Simulation summary

luzonite AlGa₃As₄ [P4̄3m, #215], silver in an interstitial position, ordered phase of the alloy; r²SCAN with HSE06 band edges (remark: a lower state may be missing; the guest may have taken a host atom's site); lowest stable charge state q -1 e
HfZrO4 [Cmmm], Cr on Zr's site; DFT-HSE06 (remark: this method missed its lab check); lowest stable charge state q -2 e
rutile MgF2 [P42/mnm], Bi on Mg's site; DD-RSH-CAM; lowest stable charge state q -5 e
argutite (GeO₂), argon in an interstitial position; r²SCAN with HSE06 band edges (remark: the carriers may be the host's own; a lower state may be missing); lowest stable charge state q 0.00 e
rhombohedral AlF₃, substitutional bromine on the fluorine site; DFT-HSE06; lowest stable charge state q 0.00 e
Ge4Se3S [P-1], Si on S's site, an ordered alloy; r²SCAN+rVV10 with HSE06 band edges (remark: a further charge may be stable); lowest stable charge state q -2 e